| Crystal | Space group | System | Theory | Remark | Energy of substitution [eV] |
|---|---|---|---|---|---|
| ZrScF$_6$ | #225 | Nb replacing Zr, 1 in every 4 substituted | MS-PBEl | doubtful: it includes the strain energy of another functional's geometry | 3.36 |
| D03 Fe$_3$Ge | - | Ni replacing Ge, 1 in every 8 substituted | PBEsol | - | 1.13 |
| Bi$_4$SnLa$_8$Te$_3$ | #166 | Mo replacing Bi (site 1 of 2), 1 in every 8 substituted | r2SCAN+SOC | doubtful: it includes the strain energy of another functional's geometry | 5.64 |
| NiCo$_2$Ir | #123 | Rh replacing Co, 1 in every 16 substituted | PBEsol | - | 0.12 |
| AlGaB$_2$As$_4$ | #38 | In replacing Al, 1 in every 4 substituted | PET-OMat-S (machine-learned potential) | - | 1.08 |
| BaAgSb | P63/mmc | Ni substituting for Ag, 1 in 8 | r²SCAN | - | 0.89 |
| rock salt MgSe | - | Te replacing Mg, 1 in every 27 substituted | r²SCAN | - | 5.28 |
| Ni$_3$Pt$_2$ | #139 | Ga replacing Pt, 1 in every 10 substituted | PBEsol | - | -1.31 |
| Zn$_5$Cd$_2$Te$_7$ | #1 | Cu replacing Zn (site 2 of 5), 1 in every 10 substituted | HSE06 | doubtful: it includes the strain energy of another functional's geometry | 1.48 |
| tetragonal TiSrO$_3$ | - | Bi replacing Sr, 1 in every 8 substituted | TPSS | doubtful: it includes the strain energy of another functional's geometry | 5.39 |
| hexagonal GaTe | #194 | Pd replacing Ga, 1 in every 16 substituted | SG4 | doubtful: it includes the strain energy of another functional's geometry | 1.00 |
| AgMgCl$_3$ | #162 | Al replacing Mg, 1 in every 6 substituted | PBEsol | - | 2.75 |
| Sc$_4$Ge$_2$O | #139 | Si replacing Ge, 1 in every 10 substituted | PBEsol | - | 0.25 |
| Al$_2$AuZr | #123 | Zn replacing Al, 1 in every 16 substituted | MACE-MPA-0 (machine-learned potential) | - | 0.42 |
| Pt$_3$Ti$_2$S$_5$Se$_5$ | #1 | Bi replacing Ti (next to 3 S and 3 Se), 1 in every 4 substituted | r2SCAN+D3(BJ) | - | 4.04 |
| Ga3AlN4 | Pmm2 | Si substituting for N (next to 1 Al and 3 Ga), 1 in 16 | PBEsol | - | 5.92 |